Computed values

M-phase (P21/c) Hf0.5Zr0.5O2 (010) film with 6 layers of metal ions and vacuum on both sides, alternating Hf/Zr layers, coverage of 2 HCl per 27 Å² surface cell on each side by one-shot HSE06 on r2SCAN+rVV10 orbitals and geometries (remark: this method missed its lab check; sensitive to the arrangement of H; the k-mesh can miss a band edge) → ionisation energy from the bulk band edge (mean of both faces) 9.21 eV
slab model of the tetragonal ZrO2 (101) surface (P42/nmc, free-standing, 5 cation layers), Miller indices refer to a 3.6 × 3.6 × 5.2 Å cell, 1 O per 45 Å² cell on each surface replaced by 2 Cl each by r2SCAN+rVV10 (remark: the same calculation in HSE06 missed its lab check; the k-mesh can miss a band edge) → ionisation energy from the bulk band edge (mean of both faces) 8.69 eV